Calculated properties

HSE06 hybrid DFT predicts that IrBaGeO$_6$ in P312 (remark: not the ground state) has a maximum spin magnetic moment on a single atom of 1.368 μB.
r2SCAN meta-GGA predicts that selenium-site phosphorus in Fe$_3$MnSe$_4$ in P$\bar{4}$2m (1 in 16) has a maximum spin magnetic moment on a single atom of 3.185 μB.
DFT (PBEsol) gives the (110) surface of Sr2Mn2SnO8 in C2/m (5.2 Å film) (remark: doubtful: the result may have an error that comes from the set-up or the analysis) a maximum spin magnetic moment on a single atom of 2.263 μB.
TM gives HfBi$_2$FeO$_6$ in P2$_1$/c a maximum spin magnetic moment on a single atom of 3.573 μB.
DFT (PBEsol) gives the (100) surface of CaMnOS in Cmc21 (7.5 Å film) (remark: not the ground state) a maximum spin magnetic moment on a single atom of 3.886 μB.
HSE06 hybrid DFT predicts that Cs2IrClBr5 in I4mm has a maximum spin magnetic moment on a single atom of 0.673 μB.
optB88-vdW gives the (100) surface of InCrO3 in Pnma (10.7 Å film) (remark: not the ground state) a maximum spin magnetic moment on a single atom of 2.754 μB.
HSE06 hybrid DFT gives a two-dimensional crystal of rhombohedral CrCl$_3$ (1 layer) a maximum spin magnetic moment on a single atom of 3.005 μB.
r2SCAN meta-GGA predicts that α-TeVO$_4$ has a maximum spin magnetic moment on a single atom of 0.819 μB.
HSEsol predicts that PbCoRuO$_6$ (11$\bar{2}$0) in P312 (5.0 Å film) has a maximum spin magnetic moment on a single atom of 2.046 μB.
DFT (PBEsol) gives Cu$_2$LaF$_6$ (110) in C2/m (3.7 Å film) a maximum spin magnetic moment on a single atom of 0.403 μB.
r2SCAN meta-GGA predicts that the neutral oxygen self-interstitial in UBaSi$_2$O$_8$ in Cmcm (24-atom cell) has a maximum spin magnetic moment on a single atom of 1.063 μB.
TASK predicts that Hf$_2$FeLiO$_6$ in R3 has a maximum spin magnetic moment on a single atom of 4.264 μB.
r²SCAN+D3(BJ)-ATM gives selenium-site arsenic in Ca$_2$SeTe in P4/mmm (10% As) (remark: doubtful: differences from other cells or methods may come from unequal k-meshes, smearings or other settings) a maximum spin magnetic moment on a single atom of 0.547 μB.
HSE06 hybrid DFT predicts that MnNaCs$_2$H$_6$ in P$\bar{3}$m1 has a maximum spin magnetic moment on a single atom of 1.786 μB.
DFT (PBEsol) predicts that Mn$_2$MgF$_6$ (0001) in R$\bar{3}$ (20.3 Å film) has a maximum spin magnetic moment on a single atom of 4.325 μB.
DFT (PBEsol) predicts that CeRbSe$_2$ (11$\bar{2}$0) in R$\bar{3}$m (4.3 Å film) has a maximum spin magnetic moment on a single atom of 0.965 μB.
HSE06 hybrid DFT predicts that H4MnO2Cl2 in C2/m (remark: not the ground state) has a maximum spin magnetic moment on a single atom of 4.203 μB.
PBEsol+SOC gives NiMg$_7$O$_8$ in P4/mmm (remark: doubtful: the moment doesn't fit the electron count, so bands are partly filled on this k-mesh) a maximum spin magnetic moment on a single atom of 1.062 μB and a maximum absolute local orbital moment of 0.086 μB.
DFT (PBEsol) predicts that N substituting for O (6-fold site) in Rb2LaNb2O7Cl in P4/mmm (7.14% N) (remark: doubtful: differences from other cells or methods may come from unequal k-meshes, smearings or other settings) has a maximum spin magnetic moment on a single atom of 0.710 μB.
DFT (PBEsol) predicts that a neutral strontium-site vacancy in SnMnSr in P4/nmm (24-atom cell) has a maximum spin magnetic moment on a single atom of 3.726 μB.
r2SCAN meta-GGA predicts that CrKO$_2$ in P6$_3$/mmc (remark: not the ground state) has a maximum spin magnetic moment on a single atom of 2.631 μB.
r²SCAN+rVV10 gives FeSeO$_3$F in P2$_1$/c (remark: not the ground state) a maximum spin magnetic moment on a single atom of 4.061 μB.
r²SCAN+rVV10 gives the (11-20) surface of SrMnTeO6 in P312 (5.1 Å film) a maximum spin magnetic moment on a single atom of 2.313 μB.